Computed values

CdZn2O3 (cadmium zinc oxide) (space group P3m1, #156) by MACE-MPA-0 (machine-learned potential) → volume 13.8 Å^3/atom
ordered Sn0.5Ge0.5O2 (space group P-421m, #113) by LAK → volume 10.9 Å^3/atom
AlB2-type NbB2 (space group P6/mmm, #191), under uniaxial strain of +1% in the [1-100] direction by SCAN → volume 9.4 Å^3/atom
SrAl4 intermetallic (space group I4/mmm, #139) by RPBE → volume 22.7 Å^3/atom